Computed values

When Co2GeSi [Pmn21] is calculated with PBEsol, the density of states within about 0.2 eV of the Fermi energy is 0.620 states/eV per atom, the spin polarization near EF is -19.75 % and the maximum local spin moment is 0.227 Bohr magnetons.
We ran r2SCAN+rVV10 on HfNb4C5 [R-3m] (under biaxial strain of -1.2% in the (0001) plane) (remark: doubtful) and found that its density of states within about 0.2 eV of the Fermi energy is 0.256 states/eV per atom.
When Ni2CuAl3 [P4mm] is calculated with PBEsol, the density of states within about 0.2 eV of the Fermi energy is 0.354 states/eV per atom.
When LaB2C2 [P4/mbm] is calculated with PBE, the density of states within about 0.2 eV of the Fermi energy is 0.196 states/eV per atom.
When NbW2Mo3 [Cmm2] (+3% biaxial strain in the (010) plane) is calculated with revPBE, the density of states within about 0.2 eV of the Fermi energy is 0.535 states/eV per atom.
When TiIrCo2 [P4/mmm] (under biaxial strain of -1% in the (110) plane) is calculated with PBEsol, the density of states within about 0.2 eV of the Fermi energy is 1.028 states/eV per atom, the avg. Fermi velocity vF is 3.205 10⁵ m/s, the E(ε) − E(0) is 4.482 meV atom⁻¹ and the half-trace of the in-plane stress tensor (compression negative) is -5.624 GPa.
When Cu2Zn3O5 [R3m] is calculated with LDA, the density of states within about 0.2 eV of the Fermi energy is 0.497 states/eV per atom and the maximum local spin moment is 0.001 Bohr magnetons.
When VNiSi [F-43m] is calculated with PBE, the density of states within about 0.2 eV of the Fermi energy is 1.318 states/eV per atom, the avg. Fermi velocity vF is 1.433 10⁵ m/s, the spin polarization near EF is 79.16 % and the maximum local spin moment is 0.729 Bohr magnetons.
We ran PBE on Pt2Ni2Ga3Al3 [Pm] (under biaxial strain of -1.5% in the (001) plane) and found that its density of states within about 0.2 eV of the Fermi energy is 0.228 states/eV per atom, its E(ε) − E(0) is 5.503 meV atom⁻¹ and its half-trace of the in-plane stress tensor (compression negative) is -3.981 GPa.
When PbGe [R-3m] is calculated with rev-vdW-DF2, the density of states within about 0.2 eV of the Fermi energy is 0.463 states/eV per atom and the avg. Fermi velocity vF is 9.665 10⁵ m/s.
When a nanosheet of FeSe (in-plane εxx = εyy = -1.6%) is calculated with PBE (remark: doubtful), the density of states within about 0.2 eV of the Fermi energy is 0.733 states/eV per atom, the E(ε) − E(0) is 4.652 meV atom⁻¹ and the average in-plane stress σ2D (+ tensile, − compressive) is -1.328 N/m.
When SnSi3C2Ge2 [Cm] (under biaxial strain of -1% in the (001) plane) is calculated with PBE, the density of states within about 0.2 eV of the Fermi energy is 0.106 states/eV per atom, the E(ε) − E(0) is 1.996 meV atom⁻¹ and the half-trace of the in-plane stress tensor (compression negative) is -1.901 GPa.
We ran rev-vdW-DF2 on CoPtGeSi [P4mm] and found that its density of states within about 0.2 eV of the Fermi energy is 0.656 states/eV per atom and its avg. Fermi velocity vF is 2.969 10⁵ m/s.
When Ru4SiPd [P-6m2] (keeping the Ru4SiGe lattice) is calculated with PBE, the density of states within about 0.2 eV of the Fermi energy is 1.392 states/eV per atom, the spin polarization near EF is 1.79 % and the maximum local spin moment is 0.540 Bohr magnetons.
When Pt2Pb7Sn [Cm] (under biaxial strain of +0.5% in the (001) plane) is calculated with PBEsol (remark: doubtful: the k-mesh, or the interpolation on it, may be too coarse), the density of states within about 0.2 eV of the Fermi energy is 0.535 states/eV per atom.
We ran LDA on Ta2Nb2VN5 [Imm2] (at p = 2 GPa) and found that its density of states within about 0.2 eV of the Fermi energy is 0.433 states/eV per atom.
We ran r2SCAN on Ru9Rh [P-6m2] (under biaxial strain of -3% in the (0001) plane) and found that its density of states within about 0.2 eV of the Fermi energy is 0.774 states/eV per atom, its E(ε) − E(0) is 59.32 meV atom⁻¹ and its half-trace of the in-plane stress tensor (compression negative) is -24.97 GPa.
We ran LDA on NaHgB2C2 [P-3m1] and found that its density of states within about 0.2 eV of the Fermi energy is 0.265 states/eV per atom.
We ran PBEsol on InGaTe3 [R32] (remark: doubtful) and found that its density of states within about 0.2 eV of the Fermi energy is 0.087 states/eV per atom.
We ran r2SCAN on TaSi4C5 [P3m1] (under biaxial strain of +1.5% in the (0001) plane, other dimensions fixed) and found that its density of states within about 0.2 eV of the Fermi energy is 0.239 states/eV per atom, its E(ε) − E(0) is 8.566 meV atom⁻¹ and its half-trace of the in-plane stress tensor (compression negative) is 8.075 GPa.
When SrNi2Ag3 [P6/mmm] is calculated with PBE (remark: doubtful), the density of states within about 0.2 eV of the Fermi energy is 0.546 states/eV per atom.
We ran PBE on CoNiSi4 [P4/mmm] (under biaxial strain of +3% in the (001) plane) and found that its density of states within about 0.2 eV of the Fermi energy is 0.179 states/eV per atom.
When NbTa5IrPt [Pmm2] (under biaxial strain of +2% in the (100) plane, other dimensions fixed) is calculated with LAK, the density of states within about 0.2 eV of the Fermi energy is 0.713 states/eV per atom.
When CoAgAl2 [P4/mmm] (under biaxial strain of -3% in the (001) plane) is calculated with r2SCAN, the density of states within about 0.2 eV of the Fermi energy is 0.279 states/eV per atom, the avg. Fermi velocity vF is 7.338 10⁵ m/s, the spin polarization near EF is 30.87 % and the maximum local spin moment is 0.566 Bohr magnetons.
We ran optB88-vdW on W2SiGe [C2/m] and found that its density of states within about 0.2 eV of the Fermi energy is 0.684 states/eV per atom and its avg. Fermi velocity vF is 6.458 10⁵ m/s.
When ZrWMo2N4 [P-3m1] (under biaxial strain of -1.5% in the (11-20) plane) is calculated with SCAN (remark: doubtful: the k-mesh, or the interpolation on it, may be too coarse), the density of states within about 0.2 eV of the Fermi energy is 0.371 states/eV per atom.
We ran PBEsol+SOC on Hf4Al2CN [P-3m1] (under biaxial strain of +1.5% in the (0001) plane) and found that its density of states within about 0.2 eV of the Fermi energy is 0.347 states/eV per atom.
We ran WC on a nanosheet of HfNbSe4 (uniaxial strain εyy = -0.5%, y in-plane and ⊥ shortest lattice vector) (remark: doubtful) and found that its density of states within about 0.2 eV of the Fermi energy is 0.433 states/eV per atom.
When LuRu5 [P6/mmm] is calculated with PBE, the density of states within about 0.2 eV of the Fermi energy is 1.786 states/eV per atom, the spin polarization near EF is 0.29 % and the maximum local spin moment is 0.354 Bohr magnetons.
When In2Al5 [C2/m] (under biaxial strain of -1% in the (100) plane) is calculated with PBEsol, the density of states within about 0.2 eV of the Fermi energy is 0.406 states/eV per atom.
When SbIn [C2/m] (keeping the AgIn lattice) is calculated with SCAN, the density of states within about 0.2 eV of the Fermi energy is 0.451 states/eV per atom and the avg. Fermi velocity vF is 14.56 10⁵ m/s.
We ran PBE on RuSi2 [Fm-3m] (on the lattice of CoSi2) and found that its density of states within about 0.2 eV of the Fermi energy is 0.595 states/eV per atom and its avg. Fermi velocity vF is 6.584 10⁵ m/s.